DFT results

* cadmium zinc sulfide Cd4Zn3S7 (space group Imm2): Stillinger-Weber (force field) incompressibility 70 GPa
* barium yttrium copper oxide BaYCu2O5 (space group P4/mmm): r²SCAN DOS within ~0.2 eV of E_F 0.444 states/eV per atom